MgPd3Ga2 (P4/mmm) / DFT-r2SCAN / hyperbolic window width: 0.00 eV / ⟨ε_2^inter⟩ (800–2500 nm): 24
tetragonal Ruddlesden–Popper La-4310 / r2SCAN+U / average net Bader charge per La atom: 2.14 e / average net Bader charge per Ni atom: 1.41 e / average net Bader charge per O atom: -1.28 e
potassium tetrafluorochlorate(III) (I4/mcm) / DFT-r2SCAN / pressure coefficient of the band gap dE_g/dP: 6.7 meV/GPa / calculated dE_g/d ln V: -0.16 eV / calculated slope of the minimum direct gap vs. ln(V/V_0): -0.42 eV / B: 24.3 GPa
MnNa2GeO4 (Pc) / r2SCAN+U / pressure coefficient of the band gap dE_g/dP: 5.5 meV/GPa / calculated dE_g/d ln V: -0.40 eV / calculated slope of the minimum direct gap vs. ln(V/V_0): -0.40 eV / volume scaling exponent of the magnetic moment: 0.02 / B: 72.7 GPa